{"compound": "PdSi2", "space_group": "#64", "method": "r²SCAN", "density [g/cm³]": 5.83}
{"compound": "β-SnSe", "expt.": "SnSe (Pnma): density = 6.18 g/cm³ (theoretical (fully dense) density)", "method": "r2SCAN+rVV10", "density [g/cm³]": 6.21}
{"compound": "ordered Sr0.5Ca1.5RuO4", "space_group": "#45", "method": "r²SCAN", "density [g/cm³]": 5.00}
{"compound": "SnZnBa2Te5", "space_group": "#36", "method": "r2SCAN+rVV10", "density [g/cm³]": 5.83}
{"compound": "GaCu4Pt", "space_group": "#164", "method": "r²SCAN", "remark": "elastically unstable", "density [g/cm³]": 11.4}
{"compound": "NiLaSb2", "space_group": "#129", "method": "r²SCAN", "density [g/cm³]": 7.43}
{"compound": "Sn3ZnAu4Sr2", "space_group": "#115", "method": "r²SCAN", "density [g/cm³]": 9.54}
{"compound": "Sc3AuC", "space_group": "I4/mcm", "method": "r²SCAN", "density [g/cm³]": 6.40}